formula	symmetry	method	remark	energy relative to the composition-weighted average of ZrSi2C3 and HfSi2C3 in their Imm2 forms [meV/atom]
HfZrSi4C6	Cm	AM05	doubtful: it includes the strain energy of another functional's geometry	0.366